DFT results

When Ti on Nb's site in Nb2N (space group P-31m) is calculated with DFT (r2SCAN) (remark: not checked against measurements), the solution energy of Ti relative to bulk Ti and bulk Nb is -0.77 eV.
We ran PBE0-D3(BJ) on r2SCAN+rVV10 geometries on one He atom in amorphous Si<sub>40</sub>O<sub>70</sub> cell representing SiOₓ at x = 1.75 (lowest-energy interstitial site of one cell, centre 3.16 Å from the nearest pristine host atom, shortest contact with the host He···O 3.15 Å) (remark: not checked against measurements; the glass is a bond-switching model) and found that its solution energy E<sub>sol</sub> (gas-phase reference, negative = bound) is -0.04 eV.
When the point defect Sn<sub>Ni</sub> in trigonal Ni<sub>2</sub>Al<sub>3</sub> (space group P-3m1) is calculated with optB86b-vdW on r2SCAN geometries (remark: not checked against measurements), the solution energy of Sn relative to bulk Sn and bulk Ni is 3.09 eV.
When an excess Zr atom in non-crystalline Ti<sub>47</sub>N<sub>33</sub>O<sub>20</sub> (inserted into the largest voids, then relaxed, average over sites) is calculated with DFT (r2SCAN) (remark: not checked against measurements; a learned potential made the glass), the solution energy with bulk zirconium as the reference state is -1.04 eV.